First-principles data

| formula | symmetry | system | functional | volume per atom [Å^3/atom] |
|---|---|---|---|---|
| BaHfBi$_2$ | R-3m | - | PET-OMat-S (machine-learned potential) | 34.6 |
| Li$_2$ScF$_5$ | Immm | at 6 GPa | r2SCAN+SOC | 11.8 |